{"formula": "TiCl* decomposition to Ti* and Cl* over the silicon-terminated (021) facet of C49 TiSi2 (indexed with a < c < b)", "xc": "r²SCAN+rVV10//rev-vdW-DF2", "remark": "this method puts whole depositions too far uphill", "reaction energy (each species adsorbed separately) [eV]": 0.66}
{"formula": "interstitial O near the SiO2/Si(110) interface", "case": "0.3 Å on the Si side of interface 1, coordinated by 3 Si at charge +2 and by 2 Si at charge 0", "xc": "HISS", "remark": "one site in one model; a metastable level in HSE06; its depth differs with its charge; the same calculation in HSE06 missed its lab check", "transition level above valence band of Si (+2/+1) [eV]": 0.24}
{"formula": "SiClF3 adsorbed on Si-terminated MnP-type RhSi(011) (axes b < a < c)", "xc": "detailed balance with unit sticking on rev-vdW-DF2", "remark": "this method missed its lab check on binding energies", "log10 of the desorption rate constant in s⁻¹ (200 °C)": 13.0, "log10 of the desorption rate constant in s⁻¹ (300 °C)": 13.3, "log10 of the desorption rate constant in s⁻¹ (400 °C)": 13.6}
{"formula": "hydroxylated wurtzite ZnO(0001), OH_br density = 5.6 nm⁻² (br = bridging)", "case": "reaction OH* + CF3COOH → O2CCF3* + H2O (surface group's replacement), surface supercell of 1.08 nm²", "xc": "RPBE//r²SCAN+rVV10", "remark": "not checked against measurements; no saddle was found; the polar slab has an unscreened field; the product isn't quite the equation's", "overall barrier (largest rise from any state to a later one, desorption included) [eV]": 0.52}
{"formula": "bare monoclinic HfO2(-111)", "case": "one impact of a neutral 35 eV Ar atom, incident along the normal, aimed at a point 0.1 Å from the highest atom, which is O, on a line that passes 0.10 Å from O at the top and 1.82 Å from Hf 0.9 Å below the top, slab at 0 K, at the moment of the greatest force on the projectile", "xc": "PBEsol on r²SCAN geometries", "remark": "not checked against measurements; one trajectory, not a mean", "potential energy (relative to the slab at rest and the projectile far away) [eV]": 14.09}
{"formula": "bare NiO(100) surface", "case": "etch step *Ni + *OH + HCl(g) → *Ni-Cl + H2O(g) (HCl turning OH into H2O; once the site has reacted with 1 HCl), cell area 1.38 nm²", "xc": "HSE06-D3(BJ)//r²SCAN+rVV10", "remark": "not checked against measurements; no Hubbard U; other bonds change too", "reaction energy (from the separated reactants to the separated products, at the best site found) [eV]": -0.07}
{"formula": "a-Al2O3 slab with 7.2 surface OH per nm²", "case": "bis(ethylbenzene)molybdenum adsorbed on a full inhibitor layer of aniline (bound by aniline + OH* → C6H6N* + H2O; 4.5 per nm²), less one molecule per cell,, cell footprint 1.11 nm², gas pressure set to 10 Pa", "xc": "transition-state theory on rev-vdW-DF2//r²SCAN+rVV10", "remark": "not checked against measurements; one patch of a glass that a learned potential made; the slab has a lower form; with estimated vibrations", "log10 of the equilibrium fractional coverage by the intact molecule, ignoring reactions (250 °C)": -7.9}
{"formula": "Al(CH3CH(CH2)CH3)Br* decomposition to Al(CH3CH(CH2)CH3)* + Br* on the aluminum-terminated (110) surface of Al3Ta", "xc": "harmonic transition-state theory on RPBE//rev-vdW-DF2", "log10 of the forward rate constant in s⁻¹ (200 °C)": 9.0, "log10 of the forward rate constant in s⁻¹ (300 °C)": 9.7, "log10 of the forward rate constant in s⁻¹ (400 °C)": 10.1, "log10 of the backward rate constant in s⁻¹ (300 °C, per site at unit coverages)": 12.1}